Computed values

| compound | symmetry | theory | remark | hole conductivity effective mass (directional harmonic mean) [m_e] |
|---|---|---|---|---|
| rhombohedral AcCsSSe | R3m, #160 | GGA-PBEsol | doubtful | 0.882 |